First-principles data

compound	space group	system	method	remark	electron band mass [m₀]
Mg2CdZnS4	Pm, no. 6	+2.25% (010) biaxial strain	DFT-PBE	-	0.19
Mg3ZnS2Se2	I4/mmm	+2.25% uniaxial strain along [100]	DFT-r2SCAN	-	0.27
Sc2AlN3	Immm	+3% biaxial strain in the (001) plane, other dimensions held	DFT (LDA)	doubtful	0.31
B3Al5N8	Cm	-	DFT-PBE	-	0.76